N12 run on W3Co3Al2 (R32) finished: average DOS within approximately ±0.2 eV of the Fermi level = 0.886 states/eV per atom